Calculated properties

1. InBPAs in R3m, on the lattice of GaBPAs: WC DOS within ~0.2 eV of EF 0.248 states/eV per atom, average Fermi velocity 4.238 10⁵ m/s
2. GeSc2Te4 in I-4: PET-MAD-S 1.6 (machine-learned potential) softest optical mode frequency at q = 0 (negative if unstable) 44.08 1/cm
3. Hg4CdSe2Te3 in R3m: Stillinger-Weber (force field) bulk elastic modulus 46 GPa
4. BiCu in Pmma, no. 51: rev-vdW-DF2 atomic volume 22 Å3/atom